Ca2SiSe4 in P21/m | HSE | mean distance from the Se site to its first shell of neighbours: 2.258 Å
C7H5BrSe2 in P21 | r²SCAN+D3(BJ) | mean distance from the Se site to its first shell of neighbours: 1.728 Å
Hf2MnSe4 in C2/m | r²SCAN | mean distance from the Se site to its first shell of neighbours: 2.686 Å
Ge2Se5 in C2/m | HSE | mean distance from the Se site to its first shell of neighbours: 2.658 Å